Calculated properties

Within PBE0@PBE, SiO2 (P1) (-3.6% biaxial strain in the (001) plane) is found to have a calculated band gap E_g of 8.3 eV. Experiment gives unstrained SiO2 (phase not stated) a band gap of 9.0 eV (300 K).

ZrSiO4 (I41/a) (same cell size and shape as ZrGeO4) was studied in GLLB-SC, where its calculated band gap E_g equals 7.2 eV. Experimentally, unstrained ZrSiO4 (body-centred tetragonal, I41/amd) has a band gap of 6.5 eV (approximate).

Within HSE06@PBE, CdSO4 (Cmcm) is found to have a calculated band gap E_g of 4.9 eV.

Within WC, MnCoSn2 (Fm-3m) (under biaxial strain of -0.8% in the (111) plane) (remark: not the ground state) is found to have a calculated band gap E_g of 0.0 eV.

LiLaHfTiO6 (F-43m) was studied in PBE, where its calculated band gap E_g equals 2.4 eV.

BaPbZr2O6 (Pmm2) (under biaxial strain of +3% in the (100) plane) was studied in PBE, where its calculated band gap E_g equals 3.4 eV.

MgCdZnO3 (P3m1) was studied in GW (G0W0@PBE), where its calculated band gap E_g equals 2.4 eV.

Within WC, Ni4MnGe3 (I4/mmm) (same cell size and shape as Ni4MnCu3) is found to have a calculated band gap E_g of 0.0 eV.

GeSi5C6 (P3m1) (at 4 GPa) was studied in GFN1-xTB (tight binding), where its calculated band gap E_g equals 2.3 eV.

ordered W0.75Mo0.25S0.75Se1.25 (Cm) was studied in GFN1-xTB (tight binding), where its calculated band gap E_g equals 1.3 eV.

Within PBE, a sheet of Cd4Te3Se is found to have a calculated band gap E_g of 0.0 eV.

A sheet of ordered InTa0.5Nb0.5P2I2 was studied in PBE, where its calculated band gap E_g equals 0.3 eV.